Q: What does r2SCAN molecular dynamics give for one impact of a neutral 25 eV Ar atom on amorphous SiO2 with 4.1 Si-CH3 per nm² (incident along the normal, aimed at a point 0.1 Å from the highest Si atom, on a line that passes 1.28 Å from H 1.7 Å above the top and 1.40 Å from C 0.8 Å above the top, slab at 0 K, at the moment of the greatest force on the projectile) (remark: the total energy wasn't well conserved; one trajectory, not a mean; a learned potential made the glass)?
A: The projectile's kinetic energy is 3.91 eV.